1. orthorhombic CsKAgSb (#40): DFT-LDA mean atomic volume 35.5 Å3/atom
2. tetragonal SrHfAu$_2$ (#123): r2SCAN meta-GGA (remark: doubtful) Fermi-surface average of v$_F$ 4.217 10⁵ m/s
3. tetragonal Fe$_6$ZnGe (#123), -1.6% (001) biaxial strain: DFT (PBEsol) magnetic moment per atom 1.71 Bohr magnetons per atom
4. trigonal Se (#152): r2SCAN+D3(BJ) unit cell dimension a 4.316 Å, mass per unit volume 4.855 g cm⁻³ [observed: a = 4.36, c = 4.95 Å (gray (hexagonal)), density = 4.79 g/cm³ (α, blue, hexagonal, 293 K)]